Calculated properties

HfN in Fm-3m, free-standing 1.28 nm diameter [110] nanowire, 36 atoms per repeat, as Hf18N18 by RPBE on rescaled r2SCAN geometries (remark: not checked against measurements) => energy per atom relative to the bulk crystal at 0 K 0.462 eV per atom, effective surface energy γ_eff at 0 K (excess energy per nominal area) 2.03 J/m2
unfunctionalized MgO(100), ordered monolayer of the sulfonic acid C12H26O3S (R-SO3H → RSO3* + H*, R = dodecyl, H* on a surface anion), coverage 4.55 molecules nm⁻², 2 per surface cell by r2SCAN+rVV10 on rev-vdW-DF2 geometries (remark: not checked against measurements) => energy of reaction per attached molecule starting from the unfunctionalised substrate and the gas (negative if downhill) -3.21 eV
F diffusion along the coincidence interface of Ru(0001) with Si-terminated 3C-SiC(111), coincidence-site match of 4:3 surface cells, θ = 30°, SiC strain 1.4%, 1.4% by RPBE (remark: the same calculation in r2SCAN missed its lab check; an idealized interface; not relaxed in its magnetic state) => minimum activation energy over directions, referenced to bulk diffusion -0.17 eV, segregation-corrected activation energy difference, Qgb + E_seg − Q_bulk (easiest direction) -3.07 eV
hydroxylated α-cristobalite SiO2(101) (single silanols, 4.9 OH/nm²), surface O atom (bonded to H and Si, and to Ga of the adsorbate; donating an H bond to O; 0.1 Å below the adsorbate-free surface's top heavy atom) beside the adsorbed product of the step O-GaEt2* + O3 → O-GaEt(OOOEt)* (earlier: GaEt3 binds at O-H and loses Et as C2H6), adsorbate coverage of 0.61 per nm² by r2SCAN ΔSCF on r2SCAN+rVV10 geometries (remark: its lab check passed, but had no case like this; the product may have lower forms) => binding energy Eb of the oxygen 1s level with respect to the vacuum level of the surface without adsorbates (calibrated to one measured line) 539.39 eV, XPS chemical shift of O 1s from the substrate component 1.42 eV, O 1s XPS shift due to initial-state effects, measured from the substrate's own peak 1.32 eV, final-state component of the O 1s CLS (referenced to the substrate line) 0.10 eV
bixbyite diindium trioxide, substitutional Na on the In site, at the In site with 6 O neighbors (average distance 2.18 Å), spin moment 1 μB in the -1 charge state and 0 μB in the -2 charge state by HISS (remark: one charge is never the lowest (negative U); the host also self-traps holes; such barriers missed their lab check, and real ones can be far lower) => Marcus-theory energy barrier to hole capture, initial charge -2 0.03 eV
silicon (100) surface (2×1) whose dimers each carry one hydrogen atom and one NH2 group, with all the groups on the same side of the row, surface Si atom (bonded to N and 2 Si, and to C of the adsorbate; 1.5 Å below the adsorbate-free surface's top heavy atom) beside reacted C2H4 (inserted into a surface Si-Si bond), adsorbate coverage of 0.85 per nm² by HSE06 ΔSCF on r2SCAN+rVV10 geometries (remark: other products may be lower) => binding energy Eb of the silicon 2p3/2 level with respect to the vacuum level of the surface without adsorbates (calibrated to one measured line) 104.17 eV, XPS chemical shift of Si 2p3/2 from the substrate component 0.82 eV
reaction Cu(P(CH3)3)(acac)* → Cu(P(CH3)3)* + acac* on Al-terminated θ-CuAl2(001) precovered with 15.9 Al per nm², 1.83 nm² cell, acac: acetylacetonate by rev-vdW-DF2 (remark: this method missed its lab check on clean surfaces' barriers; the saddle has no imaginary mode on a rigid slab) => apparent activation energy relative to the gas-phase reactant -2.77 eV
C-type yttrium sesquioxide, substitutional N on the O site neighboring substitutional Al on the Y site, charge +2, spin 1/2, on the Y site with 6 O at a mean 2.28 Å, about C1 symmetry, nucleus: N with 1 O at 1.39 Å, 1 Al at 1.92 Å and 1 Y at 2.39 Å, part of the defect and with the most spin by r2SCAN on HSE06 geometries => ¹⁴N quadrupole coupling constant e²qQ/h -6.68 MHz, spin density integrated over the atom's Voronoi cell 0.754 electrons
AlN(0001), with OH on three in four of the top Al atoms and H2O on the rest, after adsorbing 1.0 HF per nm², 1.00 nm² cell by HSE06//r2SCAN+rVV10 (remark: a rebuilt layer, which a real surface needn't reach; the polar slab has an unscreened field; the starting surface has a lower form) => valence band edge of the top half of the slab, referenced to the vacuum level -8.03 eV, LUMO energy of the top half of the slab with respect to the vacuum level -2.23 eV
gaseous Mo(OAc)3, name: tris(acetato)molybdenum by G0W0@ωB97X-D3(BJ)//ωB97X-D3(BJ) (remark: not checked against measurements) => ionization energy of occupied level 13, counted from the highest, degenerate levels grouped 16.4 eV, ionization energy of occupied level 14, counted from the highest, degenerate levels grouped 16.4 eV, ionization energy of occupied level 15, counted from the highest, degenerate levels grouped 16.8 eV, ionization energy of occupied level 16, counted from the highest, degenerate levels grouped 18.5 eV, ionization energy of occupied level 17, counted from the highest, degenerate levels grouped 24.4 eV, ionization energy of occupied level 18, counted from the highest, degenerate levels grouped 30.3 eV
monoclinic zirconium(IV) oxide, substitutional Hg on the Zr site, charge -1, spin 1/2, about C1 symmetry, nucleus: O with 2 Zr at 2.01 to 2.10 Å and 1 Hg at 2.12 Å, 2.69 Å from the atom with the most spin by r2SCAN on HSE06 geometries (remark: this charge is never the stable one; in a test radical the isotropic part was over 25% off the all-electron value) => Fermi contact hyperfine coupling a_iso of ¹⁷O -57.0 MHz, axial component of the ¹⁷O hyperfine tensor, (A∥ − A_iso)/2 -31.8 MHz
amorphous InZnO_x (In/Zn = 5/1), In atom (bonded to 5 O; 3.49 Å from the defect) at an O vacancy holding two H (charge +2; as one H on metal and a hydroxyl; the missing O was bonded to 3 In; nearest metals In at 2.0 Å, In at 2.3 Å, In at 2.7 Å, Zn at 2.8 Å and In at 3.5 Å) by HSE06 on r2SCAN geometries (remark: such values missed their lab check, which had only other elements; a learned potential made the glass) => nuclear quadrupole interaction constant C_Q(¹¹⁵In) -124 MHz